First-principles data

## ZrOTe in P4/nmm
r2SCAN+rVV10 results
lattice thermal conductivity along a at 300 K by the Boltzmann equation in r2SCAN: 13.60 W/(m K)
lattice thermal conductivity along b at 300 K by the Boltzmann equation in r2SCAN: 13.60 W/(m K)
lattice thermal conductivity along c at 300 K by the Boltzmann equation in r2SCAN: 2.10 W/(m K)
free path beyond which half of the heat is carried at 300 K by the Boltzmann equation in r2SCAN: 57.1 nm
mean lattice thermal conductivity with one isotope of each element at 300 K by the Boltzmann equation in r2SCAN: 9.97 W/(m K)
share of the heat-carrying phonons' scattering that is by four-phonon collisions at 300 K by the Boltzmann equation in r2SCAN: 4.0 %

## Ag2CdSiTe3Se in Cm
r2SCAN+rVV10 results
lattice thermal conductivity along a at 300 K by the Boltzmann equation in r2SCAN: 0.61 W/(m K)
lattice thermal conductivity along b at 300 K by the Boltzmann equation in r2SCAN: 0.59 W/(m K)
lattice thermal conductivity along c at 300 K by the Boltzmann equation in r2SCAN: 0.51 W/(m K)
free path beyond which half of the heat is carried at 300 K by the Boltzmann equation in r2SCAN: 12.9 nm
mean lattice thermal conductivity with one isotope of each element at 300 K by the Boltzmann equation in r2SCAN: 0.55 W/(m K)
share of the heat-carrying phonons' scattering that is by four-phonon collisions at 300 K by the Boltzmann equation in r2SCAN: 28.5 %

## spinel zinc gallium oxide in Fd-3m
DFT-r2SCAN results
lattice thermal conductivity along a at 300 K by the Boltzmann equation in r2SCAN: 23.80 W/(m K)
lattice thermal conductivity along b at 300 K by the Boltzmann equation in r2SCAN: 23.80 W/(m K)
lattice thermal conductivity along c at 300 K by the Boltzmann equation in r2SCAN: 23.80 W/(m K)
free path beyond which half of the heat is carried at 300 K by the Boltzmann equation in r2SCAN: 182.9 nm
mean lattice thermal conductivity with one isotope of each element at 300 K by the Boltzmann equation in r2SCAN: 24.18 W/(m K)
share of the heat-carrying phonons' scattering that is by four-phonon collisions at 300 K by the Boltzmann equation in r2SCAN: 4.0 %
observed: thermal conductivity = 22.13 W/(m K) (spinel, single crystal, 298 K)

## LiCuIn2Se4 in I-4
DFT-r2SCAN results
lattice thermal conductivity along a at 300 K by the Boltzmann equation in r2SCAN: 5.68 W/(m K)
lattice thermal conductivity along b at 300 K by the Boltzmann equation in r2SCAN: 5.68 W/(m K)
lattice thermal conductivity along c at 300 K by the Boltzmann equation in r2SCAN: 6.28 W/(m K)
free path beyond which half of the heat is carried at 300 K by the Boltzmann equation in r2SCAN: 107.2 nm
mean lattice thermal conductivity with one isotope of each element at 300 K by the Boltzmann equation in r2SCAN: 5.95 W/(m K)
share of the heat-carrying phonons' scattering that is by four-phonon collisions at 300 K by the Boltzmann equation in r2SCAN: 20.1 %

## BaSr2OsO6(O2) in P2/m
DFT-r2SCAN results
lattice thermal conductivity along a at 300 K by the Boltzmann equation in r2SCAN: 2.59 W/(m K)
lattice thermal conductivity along b at 300 K by the Boltzmann equation in r2SCAN: 3.48 W/(m K)
lattice thermal conductivity along c at 300 K by the Boltzmann equation in r2SCAN: 2.36 W/(m K)
free path beyond which half of the heat is carried at 300 K by the Boltzmann equation in r2SCAN: 10.4 nm
mean lattice thermal conductivity with one isotope of each element at 300 K by the Boltzmann equation in r2SCAN: 2.84 W/(m K)
share of the heat-carrying phonons' scattering that is by four-phonon collisions at 300 K by the Boltzmann equation in r2SCAN: 8.0 %

## Rh2UO6 in P42/mnm
DFT-r2SCAN results
lattice thermal conductivity along a at 300 K by the Boltzmann equation in r2SCAN: 21.01 W/(m K)
lattice thermal conductivity along b at 300 K by the Boltzmann equation in r2SCAN: 21.01 W/(m K)
lattice thermal conductivity along c at 300 K by the Boltzmann equation in r2SCAN: 23.45 W/(m K)
free path beyond which half of the heat is carried at 300 K by the Boltzmann equation in r2SCAN: 78.4 nm
mean lattice thermal conductivity with one isotope of each element at 300 K by the Boltzmann equation in r2SCAN: 21.90 W/(m K)
share of the heat-carrying phonons' scattering that is by four-phonon collisions at 300 K by the Boltzmann equation in r2SCAN: 2.9 %

## SrZn2O3 in Immm
DFT-r2SCAN results
lattice thermal conductivity along a at 300 K by the Boltzmann equation in r2SCAN: 4.52 W/(m K)
lattice thermal conductivity along b at 300 K by the Boltzmann equation in r2SCAN: 4.96 W/(m K)
lattice thermal conductivity along c at 300 K by the Boltzmann equation in r2SCAN: 4.10 W/(m K)
free path beyond which half of the heat is carried at 300 K by the Boltzmann equation in r2SCAN: 14.9 nm
mean lattice thermal conductivity with one isotope of each element at 300 K by the Boltzmann equation in r2SCAN: 4.56 W/(m K)
share of the heat-carrying phonons' scattering that is by four-phonon collisions at 300 K by the Boltzmann equation in r2SCAN: 10.8 %

## scheelite-type samarium orthoarsenate
DFT-r2SCAN results
lattice thermal conductivity along a at 300 K by the Boltzmann equation in r2SCAN: 9.89 W/(m K)
lattice thermal conductivity along b at 300 K by the Boltzmann equation in r2SCAN: 9.89 W/(m K)
lattice thermal conductivity along c at 300 K by the Boltzmann equation in r2SCAN: 7.09 W/(m K)
free path beyond which half of the heat is carried at 300 K by the Boltzmann equation in r2SCAN: 46.6 nm
mean lattice thermal conductivity with one isotope of each element at 300 K by the Boltzmann equation in r2SCAN: 9.11 W/(m K)
share of the heat-carrying phonons' scattering that is by four-phonon collisions at 300 K by the Boltzmann equation in r2SCAN: 2.6 %